Simulation summary

## AsKSe2 (Cc)
DFT-HSE06 results
calculated min. direct gap: 2.42 eV
calculated band-gap energy (incl. SOC): 2.28 eV

## B3Re7 (P63mc)
DFT-r2SCAN results
density ρ: 18.64 g cm⁻³
signed distance to the hull of all other phases (positive above): 12 meV/atom
E_coh per atom: 7.26 eV atom⁻¹
D(EF): 0.47 per eV per atom
measured: density 18.63 g/cm³ (hexagonal, theoretical density from lattice)